First-principles data

| Formula | System | Theory | Remark | Result |
|---|---|---|---|---|
| O-transfer step from adsorbed HCOO to the Ru(10-11) surface, HCOO* → HCO* + O* | - | harmonic transition-state theory on rev-vdW-DF2 | this method missed its lab check on barriers | log10 of the forward rate constant in s⁻¹ (200 °C) 5.0; log10 of the forward rate constant in s⁻¹ (300 °C) 6.3; log10 of the forward rate constant in s⁻¹ (400 °C) 7.2; log10 of the backward rate constant in s⁻¹ (300 °C, per site at unit coverages) 0.4 |
| surface reaction Al(CH3CH(CH2)CH3)(C5H5)* → Al(CH3CH(CH2)CH3)* + C5H5* on NiAl(110) (Al/Ni termination) | - | harmonic transition-state theory on optB88-vdW//rev-vdW-DF2 | the same calculation in rev-vdW-DF2 missed its lab check on barriers; the saddle is mainly another motion than the bond's breaking | log10 of the forward rate constant in s⁻¹ (200 °C) 7.6; log10 of the forward rate constant in s⁻¹ (300 °C) 8.3; log10 of the forward rate constant in s⁻¹ (400 °C) 8.8; log10 of the backward rate constant in s⁻¹ (300 °C, per site at unit coverages) 9.5 |
| H-transfer step from adsorbed Mo(CH2CHCHCH2)3 to the Mo(110) surface, Mo(CH2CHCHCH2)3* → Mo(CH2CHCHCH2)2(CH2CHCCH2)* + H* | - | harmonic transition-state theory on optB88-vdW//rev-vdW-DF2 | the same calculation in rev-vdW-DF2 missed its lab check on barriers | log10 of the forward rate constant in s⁻¹ (200 °C) 9.2; log10 of the forward rate constant in s⁻¹ (300 °C) 10.0; log10 of the forward rate constant in s⁻¹ (400 °C) 10.5; log10 of the backward rate constant in s⁻¹ (300 °C, per site at unit coverages) 4.0; log10 of the reaction probability per collision from the gas (300 °C) 0.0 |
| the reaction Me-amd* → CH3NC(CH3)NCH2* + H* on Ni(111) | Me-amd: N,N'-dimethylacetamidinate | harmonic transition-state theory on r2SCAN+rVV10//rev-vdW-DF2 | the same calculation in rev-vdW-DF2 missed its lab check on barriers | log10 of the forward rate constant in s⁻¹ (200 °C) 7.8; log10 of the forward rate constant in s⁻¹ (300 °C) 8.7; log10 of the forward rate constant in s⁻¹ (400 °C) 9.4; log10 of the backward rate constant in s⁻¹ (300 °C, per site at unit coverages) 6.8 |
| elementary step CH2CCCHCHC* + O* → CHCCCHCHC* + OH* on Ir(211) | - | harmonic transition-state theory on optB88-vdW//rev-vdW-DF2 | the same calculation in rev-vdW-DF2 missed its lab check on barriers | log10 of the forward rate constant in s⁻¹ (200 °C, per site at unit coverages) -4.4; log10 of the forward rate constant in s⁻¹ (300 °C, per site at unit coverages) -1.2; log10 of the forward rate constant in s⁻¹ (400 °C, per site at unit coverages) 1.0; log10 of the backward rate constant in s⁻¹ (300 °C, per site at unit coverages) -2.3 |
| reaction Rh(CH3C(O)CC(CH3)O)(acac)* → Rh(acac)* + CH3C(O)CC(CH3)O* on Al/Rh-terminated RhAl(110) | acac: acetylacetonate | harmonic transition-state theory on optB88-vdW//rev-vdW-DF2 | the same calculation in rev-vdW-DF2 missed its lab check on barriers; the barrier may be too low, as DFT didn't follow the whole path | log10 of the forward rate constant in s⁻¹ (200 °C) 7.7; log10 of the forward rate constant in s⁻¹ (300 °C) 8.7; log10 of the forward rate constant in s⁻¹ (400 °C) 9.5; log10 of the backward rate constant in s⁻¹ (300 °C, per site at unit coverages) 5.5 |
| H-transfer step from adsorbed CHC to the Rh(211) surface, CHC* → C2* + H* | - | harmonic transition-state theory on RPBE//rev-vdW-DF2 | - | log10 of the forward rate constant in s⁻¹ (200 °C) 2.5; log10 of the forward rate constant in s⁻¹ (300 °C) 4.5; log10 of the forward rate constant in s⁻¹ (400 °C) 5.8; log10 of the backward rate constant in s⁻¹ (300 °C, per site at unit coverages) 7.3 |
| reaction TiCl* + H* → Ti* + HCl* on Al-terminated γ-TiAl(110) | - | harmonic transition-state theory on rev-vdW-DF2 | this method missed its lab check on barriers | log10 of the forward rate constant in s⁻¹ (200 °C, per site at unit coverages) -13.3; log10 of the forward rate constant in s⁻¹ (300 °C, per site at unit coverages) -8.6; log10 of the forward rate constant in s⁻¹ (400 °C, per site at unit coverages) -5.3; log10 of the backward rate constant in s⁻¹ (300 °C, per site at unit coverages) 12.6 |
| bromine transfer from adsorbed SiHBr3 to the Si-terminated (10-11) surface of hexagonal MoSi2 to form adsorbed SiHBr2 | - | harmonic transition-state theory on r2SCAN+rVV10//rev-vdW-DF2 | the same calculation in rev-vdW-DF2 missed its lab check on barriers; the saddle is mainly another motion than the bond's breaking; further bonds break past the saddle | log10 of the forward rate constant in s⁻¹ (200 °C) 9.3; log10 of the forward rate constant in s⁻¹ (300 °C) 9.8; log10 of the forward rate constant in s⁻¹ (400 °C) 10.2; log10 of the reaction probability per collision from the gas (300 °C) -2.8 |
| the reaction HCOOH* → COOH* + H* on W(110) | - | harmonic transition-state theory on r2SCAN+rVV10//rev-vdW-DF2 | the same calculation in rev-vdW-DF2 missed its lab check on barriers | log10 of the forward rate constant in s⁻¹ (200 °C) 10.0; log10 of the forward rate constant in s⁻¹ (300 °C) 10.7; log10 of the forward rate constant in s⁻¹ (400 °C) 11.1; log10 of the backward rate constant in s⁻¹ (300 °C, per site at unit coverages) 4.3; log10 of the reaction probability per collision from the gas (300 °C) 0.0 |
| Ta(NH2)I4(ads) → Ta(NH)I4(ads) + H(ads) on ε-TaN(10-11) (N termination) | - | harmonic transition-state theory on optB88-vdW//rev-vdW-DF2 | the same calculation in rev-vdW-DF2 missed its lab check on barriers; the barrier may be far too high, as the path may not begin at the reactant's lowest pose | log10 of the forward rate constant in s⁻¹ (200 °C) 2.6; log10 of the forward rate constant in s⁻¹ (300 °C) 4.4; log10 of the forward rate constant in s⁻¹ (400 °C) 5.6; log10 of the backward rate constant in s⁻¹ (300 °C, per site at unit coverages) -5.5 |
| the reaction Si2H6* → SiH3SiH2* + H* on Ni/Si-terminated NiSi(111) precovered with 2.6 Si per nm² | 1.16 nm² cell | harmonic transition-state theory on optB88-vdW//rev-vdW-DF2 | the same calculation in rev-vdW-DF2 missed its lab check on clean surfaces' barriers | log10 of the forward rate constant in s⁻¹ (200 °C) 8.3; log10 of the forward rate constant in s⁻¹ (300 °C) 8.9; log10 of the forward rate constant in s⁻¹ (400 °C) 9.2; log10 of the backward rate constant in s⁻¹ (300 °C, per site at unit coverages) 3.2; log10 of the reaction probability per collision from the gas (300 °C) -2.3 |